Ti3NbN4 (titanium niobium nitride) (space group P4/mmm), (110) face, t_film = 10.8 Å; PBE; calculated band-gap energy 0.0 eV